When K₂HgSiS₃Se (Cm, no. 8) is calculated with WC (remark: doubtful), the mh* (harmonic average over directions) is 1.291 mₑ.
We ran r²SCAN on Mg2Pb5Se2Te5 (R3m) (remark: doubtful: the gap is so narrow that the bands may be inverted) and found that its mh* (harmonic average over directions) is 0.938 mₑ.